First-principles data

Formula, Space group, Theory, Remark, TO phonon wavenumber at the Brillouin zone centre [cm-1], experimental value
rock-salt CaS, -, vdW-DF-cx, -, 234, zone-centre TO phonon 229 cm⁻¹
monoclinic ZnWO₄, -, r²SCAN+rVV10, the highest polar mode's, 864, -
rock-salt YbS, Fm-3m, DFT-r2SCAN, -, 226, "zone-centre TO phonon 203 cm⁻¹ (77 K, IR)"
ZnAl₂O₄ spinel, Fd-3m, DFT-r2SCAN, the highest polar mode's, 657, -
rock-salt KCl, Fm-3m, rVV10, -, 154, zone-centre TO phonon 142 cm⁻¹ (infrared reflectivity oscillator fit)
rock-salt NaF, Fm-3m, DFT-PBEsol, -, 240, "zone-centre TO phonon 249 cm⁻¹ (NaCl type, infrared absorption)"
HgCr2S4, Fd-3m, r²SCAN+rVV10, the highest polar mode's, 365, -
rock-salt NaBr, Fm-3m, "PET-MAD, harmonic, on a structure that the potential relaxed and DFT didn't", -, 139, zone-centre TO phonon 133 cm⁻¹ (rock-salt)